Calculated properties

Formula	Symmetry	Method	Remark	Result
Mn2Fe2PdPt	No. 10	r²SCAN	not the ground state	electronic density of states near the Fermi level (within about 0.2 eV) 0.676 states/eV per atom; spin polarization near the Fermi level -53.19 %
BeHgMgSe3	No. 44	HSE06	-	average volume per atom 23.9 Å3/atom
Sc6Ni2PdZn3	No. 65	vdW-DF-cx	-	electronic density of states near the Fermi level (within about 0.4 eV) 0.719 states/eV per atom
ordered Zn0.5Cd0.25Hg0.25S0.75Se0.25	No. 6	PBEsol	without LO-TO splitting	highest Γ-point phonon frequency 313 1/cm